Simulation summary

RbVOCl4 [C2]
functional: r2SCAN+rVV10
average electron effective mass: 5.20 mₑ

Sc₂VPd₉ [P4/mmm]
functional: r2SCAN meta-GGA
Sc 3d projected DOS at the Fermi level (states/eV per Sc atom): 0.20
V 3d projected DOS at the Fermi level (states/eV per V atom): 1.25
Pd 4d projected DOS at the Fermi level (states/eV per Pd atom): 0.28

Bi3TaO7 [P-1]
functional: r2SCAN meta-GGA
bulk modulus: 84 GPa

LiMnUSe₄ [Imma]
functional: HSE06 hybrid DFT
calculated lowest direct bandgap: 0.47 eV